DFT results

[B3LYP-D4/C-PCM with no outer waters] aqueous [Ge(C6H5O)(OH)4]⁻, trigonal bipyramidal, singlet, ligand bound by 1 phenolic O; ligand, in any protonation state: phenolate: Ge–O bond length to the phenolic donor = 1.945 Å, shortest germanium–hydroxide bond length = 1.817 Å, greatest germanium–oxygen distance to coordinated OH⁻ = 1.872 Å